Simulation summary

| Crystal | Symmetry | Method | Spread of the absorption onset energy E_onset between polarisations [eV] | IPA optical dielectric constant | Photovoltaic efficiency limit for an absorber thickness of 500 nm [%] | Absorption coefficient at 589 nm [per μm] | lab value |
|---|---|---|---|---|---|---|---|
| Ba₄Ag₄Si₂Te₉ | Pbam | r2SCAN+rVV10 with independent particles and HSE06's gap | 0.47 | 8.62 | 15.2 | 8.12 | - |
| Th2S3-type Ti₂O₃ | Pnma | r2SCAN with independent particles and HSE06's gap | 0.48 | 13.35 | 24.1 | 37.24 | Ti2O3 (R-3c): electronic permittivity = 27.7 (along c, IR reflectance oscillator fit) |